[HSE06] fluorite CaF2, Mg at an interstitial site (Mg_i): shortest Mg–F bond length, q = +2 = 2.13 angstrom